Computed values

Task: estimate the DFT-r2SCAN result for KC₂O₂N₅ [P1̄].
Answer: shear modulus of elasticity 8.1 GPa, Young's modulus of elasticity 21.0 GPa, transverse contraction ratio 0.30, density 2.11 g cm⁻³, bulk modulus (K) 15.8 GPa and Ranganathan–Ostoja-Starzewski anisotropy index 2.8

Q: What does r²SCAN shifted to the HSE06 gap give for CaU₂O₇ [R3̄m]?
A: The real part of the refractive index at 589 nm with the electric field perpendicular to c is 2.67 and the RI at 589 nm (along c) is 2.54.

Task: estimate the DFT-r2SCAN result for Mn₃FeSe₆ [R3].
Answer: spontaneous magnetization 0.40 T and spin polarisation P(EF) 100 %

Task: estimate the DFT-r2SCAN result for ZrNb₂Ir [F4̄3m].
Answer: dNN(Nb–Nb) 2.83 Å, closest Zr–Ir contact distance 2.83 Å and closest Zr–Nb contact distance 2.83 Å

Task: estimate the DFT-r2SCAN result for Li₃Cr₂PuS₆ [C2/m].
Answer: abs(m_spin) on Cr (SOC) 2.88 Bohr magnetons, abs(m_spin) on Pu (SOC) 4.44 Bohr magnetons and total spin magnetic moment with spin-orbit coupling 10.85 μB per formula unit

Task: estimate the r²SCAN+rVV10 shifted to the HSE06 gap result for Rb2MnVS4 [Fddd].
Answer: computed E_onset − Eg 0.31 eV, direct absorption onset at α = 10 μm⁻¹ 2.14 eV, direct absorption coefficient at 589 nm 0.00 per μm and ideal PCE at 0.5 μm absorber thickness (direct transitions only) 15.6 %

Task: estimate the DFT-r2SCAN result for ScPtGaSi [C2/m].
Answer: mean atoms-in-molecules (AIM) basin volume for Sc 11.0 Å3, mean atoms-in-molecules (AIM) basin volume for Pt 23.3 Å3, mean atoms-in-molecules (AIM) basin volume for Ga 15.9 Å3 and mean atoms-in-molecules (AIM) basin volume for Si 14.6 Å3

Q: What does r²SCAN+rVV10 give for C₁₈H₈Ag₃N₃O₃ [C2/c]?
A: The number of 4d electrons per silver atom in filled states is 9.8, the occupied Ag 4d band centre relative to the VBM is -2.65 eV, the number of 2p electrons per carbon atom in filled states is 2.8, the occupied C 2p band centre relative to the VBM is -5.00 eV, the number of 2p electrons per oxygen atom in filled states is 4.5 and the occupied O 2p band centre relative to the VBM is -3.63 eV.

Task: estimate the DFT-HSE06 result for BiMg₂RhO₆ [R3].
Answer: computed smallest valence-to-conduction band separation at the same k-point 1.24 eV, computed energy gap including spin-orbit interaction 1.03 eV and computed Eg^dir (with SOC) 1.19 eV

Task: estimate the DFT-r2SCAN result for Ba₄Cu₃In [Pmm2].
Answer: dNN(Cu–Cu) 2.52 Å, closest Cu–In contact distance 2.66 Å and closest Ba–Cu contact distance 3.24 Å

Q: What does r²SCAN+rVV10 give for GaRhF₆ [C2/m]?
A: The mean atoms-in-molecules (AIM) basin volume for Ga is 6.5 Å3, the mean atoms-in-molecules (AIM) basin volume for Rh is 12.0 Å3 and the mean atoms-in-molecules (AIM) basin volume for F is 12.7 Å3.

Task: estimate the DFT-r2SCAN result for Gd2Ir2O7 [Fd-3m].
Answer: mean atoms-in-molecules (AIM) basin volume for Gd 13.9 Å3, mean atoms-in-molecules (AIM) basin volume for Ir 12.7 Å3 and mean atoms-in-molecules (AIM) basin volume for O 11.6 Å3

Q: What does DFT-r2SCAN give for Pm₅SmN₆ [C2/m]?
A: The electron effective mass is 0.13 m₀.

Task: estimate the DFT-r2SCAN result for the Mössbauer signal from 119Sn nuclei in Co₄SnSe₈ [F4̄3m].
Answer: isomer shift at Sn nuclei (CaSnO₃ or SnO₂ standard) 1.95 mm/s and Mössbauer quadrupole splitting of tin 0.00 mm/s

Q: What does DFT-r2SCAN give for La₂Ru₄IrB₄ [Fmmm]?
A: The reflectivity at 450 nm is 45 %, the reflectivity at 550 nm is 44 %, the reflectivity at 633 nm is 44 % and the reflectivity at 650 nm is 44 %.

Task: estimate the r²SCAN shifted to the HSE06 gap result for Gd₂TiMoO₈ [I4̄].
Answer: real part of the refractive index at 589 nm with the electric field perpendicular to c 2.27 and RI at 589 nm (along c) 2.17

Q: What does DFT-r2SCAN give for MgZnNI [Pnma]?
A: The number of 3d electrons per zinc atom in filled states is 9.9, the occupied Zn 3d band centre relative to the VBM is -5.47 eV, the number of 2p electrons per nitrogen atom in filled states is 4.9, the occupied N 2p band centre relative to the VBM is -1.44 eV, the number of 5p electrons per iodine atom in filled states is 5.7 and the occupied I 5p band centre relative to the VBM is -1.77 eV.

Task: estimate the DFT-r2SCAN result for the Mössbauer signal from 193Ir nuclei in FeIr₃Al₄ [P4/mmm].
Answer: average Mössbauer isomer shift (IS) referenced to iridium metal -0.35 mm/s

Q: What does r²SCAN shifted to the HSE06 gap give for RbKSnO3 [C2/c]?
A: The index of refraction at 589 nm approximately perpendicular to the bc-plane is 1.71, the 589 nm refractive index for polarization 3° off the c-axis is 1.76 and the refractive index for 589 nm light polarised parallel to the b-axis is 1.77.

Task: estimate the r²SCAN+rVV10 shifted to the HSE06 gap result for K2Ce2S5 [Cmce].
Answer: computed E_onset − Eg 0.00 eV, direct absorption onset at α = 10 μm⁻¹ 1.61 eV, direct absorption coefficient at 589 nm 32 per μm and ideal PCE at 0.5 μm absorber thickness (direct transitions only) 32.5 %

Task: estimate the DFT-r2SCAN result for Mg2Ga [P-62c].
Answer: elastic modulus c11 93.5 GPa, elastic modulus c12 32.6 GPa, elastic modulus c13 39.1 GPa, elastic modulus c33 63.2 GPa and elastic modulus c44 27.1 GPa

Q: What does r²SCAN+rVV10 give for Au₃Sn₂Bi₂ [C2/m]?
A: The volume-normalized absorption cross section of a small nanosphere in water (400–700 nm) is 12 μm²/μm³ and the volume-normalized absorption cross section of a small nanosphere in water (700–1350 nm) is 2.6 μm²/μm³.

Q: What does r²SCAN + spin-orbit coupling give for FrKSnO₃ [C2/c]?
A: The valence-band spin-splitting energy is 0.00 meV, the valence-band spin-splitting strength αv is 0.00 eV Å, the spin splitting ΔCB is 0.00 meV and the k-linear conduction-band spin-splitting coefficient is 0.00 eV Å.

Q: What does r²SCAN+U give for Y₃Fe₄GaO₁₂ [I4̄2d]?
A: The formation energy from the elements is -2.65 eV per atom.

Q: What does r²SCAN shifted to the HSE06 gap give for K₃AuO₂ [P4₂/mnm]?
A: The direct absorption onset at α = 1 μm⁻¹ is 3.65 eV, the computed E_onset − Eg is 0.09 eV, the direct absorption onset at α = 10 μm⁻¹ is 3.82 eV, the direct absorption coefficient at 589 nm is 0.00 per μm and the ideal PCE at 0.5 μm absorber thickness (direct transitions only) is 0.7 %.

Task: estimate the DFT-r2SCAN result for BaYb2Mo4O16 [C2/c].
Answer: electron mass parallel to the a-axis 50 m₀

Task: estimate the DFT-r2SCAN result for Y₂HfAg [P4/mmm].
Answer: reflectivity at 450 nm 47 %, reflectivity at 550 nm 58 %, reflectivity at 633 nm 63 % and reflectivity at 650 nm 63 %

Q: What does r²SCAN+U give for NaNiCo₃O₈ [C2/m]?
A: The energy above the convex hull is 51 meV/atom and the density is 4.22 g cm⁻³.

Task: estimate the GW (G0W0@r²SCAN) result for thorium nitride chloride (ThNCl) [P4/nmm].
Answer: renormalisation factor Z at the valence-band maximum 0.78 and QP renormalization factor Z_CBM 0.81

Task: estimate the r²SCAN+rVV10 result for Sr₂SbI [R3̄m].
Answer: formation energy from the elements -1.58 eV per atom

Q: What does r²SCAN+U give for La₂ZnMnO₆ [C2/m]?
A: The net magnetization is 0.00 Bohr magnetons per atom.

Task: estimate the r²SCAN+rVV10 shifted to the HSE06 gap result for C₅H₁₃ClN₂O [P2₁].
Answer: 589 nm refractive index for polarization 18° off the c-axis 1.57, refractive index for 589 nm light polarised parallel to the b-axis 1.64 and refractive index at 589 nm in a direction 15° from the a axis 1.66